DFT results

Crystal, Symmetry, Case, Method, Remark, Result
LuBi2O4I, P4/mmm, -, DFT-r2SCAN, -, ρ_calc 8.91 g/cc; ΔE vs. competing phases -34 meV per atom; cohesion energy 4.72 eV per atom
D03 LaMg3, -, interstitial H, DFT-r2SCAN, -, interstitial hydrogen binding energy 0.29 eV; ΔV_rel(H_i) -0.9 Å³; net spin moment change of the simulation cell after inserting one hydrogen atom 0.00 μB
NaLa, P-3m1, -, BEEF-vdW, -, net magnetization 0.00 μB per atom
Li2TiF6, P-31m, -, DFT-r2SCAN, -, ρ_calc 3.23 g/cc; ΔE vs. competing phases -51 meV per atom; cohesion energy 4.96 eV per atom
Ga-doped Ge wafer (1×10¹⁷ at./cm³) with a 30 nm P-doped surface layer (2×10²⁰ at./cm³) after thermal processing at 580 °C for 10000 sec, -, -, VASP (PBE), -, activated dopant concentration at the surface 3.91 10¹⁹ cm⁻³
cubic perovskite CsCaH3, -, start: r²SCAN, G₀W₀@r²SCAN, -, smallest direct quasiparticle gap from G0W0 on top of r2SCAN 5.90 eV; G₀W₀/r²SCAN gap difference Eg(direct) − Eg(fundamental) 0.00 eV
BCl2(OMe) at 150 °C, -, -, B3LYP-D3(BJ), -, saddle-point energy on oxide 0.39 eV; oxide-surface reaction energy -0.62 eV
Ac3SbSe3, C2, -, r²SCAN+rVV10, -, volume 31.0 Å^3/atom
BaPuN2, R-3m, -, DFT-r2SCAN, the magnetic order is undecided, largest atomic magnetic moment 3.73 μB; μ0M 0.65 T; absolute value of the spin polarization at EF 83 %; energy by which FM order is favored over the best competing order 3 meV per magnetic atom
TbFe2Si2, I4/mmm, no spin, DFT-r2SCAN, -, ΔHf -0.50 eV per atom
"HfO2: the (−111) surface of monoclinic HfO2 with 1 N and 3 H added, and 2 O removed, structure 984987", -, -, DFT-r2SCAN, -, energy relative to the starting structure -2.67 eV
"GaAs: GaAs with 1 As, 1 Zn and 1 H added, and 2 Ga removed, in charge state −2, structure 064d9c", -, -, our DFT code (PBEsol), -, energy relative to the starting structure -2.61 eV
Rb2SnGeO3, P2_13, -, DFT-r2SCAN, -, volume 21.8 Å^3/atom
Na2ZrTeO6, P2_1/c, -, DFT-r2SCAN, -, volume 11.9 Å^3/atom
BF(N1CC1)2 at a process temperature of 400 °C, -, -, "PySCF (B3LYP, small basis)", -, oxide-surface reaction energy -0.35 eV; log₁₀(selectivity for oxide) 1.59; log₁₀(exposure to coat the hole/(Pa·s)) 5.91; log10(coated area/total area) for the slower surface -1.12
RbIrGe(010) surface, Cmcm, -, DFT-r2SCAN, -, γ_surf 0.05 J m⁻²